Calculated properties

[r2SCAN+SOC] LaSr3Si8 (space group R32), germanium dopant on a silicon site (GeSi) (site 1 of 2), substituted fraction x = 1/16: density of states N(E) averaged over approximately EF ± 0.4 eV = 0.325 states/eV per atom
[AM05] Nb2C (space group P-3m1), under -1% of biaxial strain in the (0001) plane: density of states N(E) averaged over approximately EF ± 0.4 eV = 0.488 states/eV per atom